1. SiH(NMe2)3 adsorbed on hydroxylated monoclinic HfO2(-111), with 2.3 terminal OH, 2.3 bridging OH and 2.3 H2O per nm², coverage 0.76 per nm², intact: r2SCAN+rVV10 d$_{min}$(H_ads-Hf_surf) 2.59 Å, shortest donor-H-to-acceptor distance in O-H···N hydrogen bonds from the surface 1.77 Å, largest-magnitude change in Si-N bond length on adsorption (signed) 0.032 Å, largest-magnitude change in C-N bond length on adsorption (signed) 0.021 Å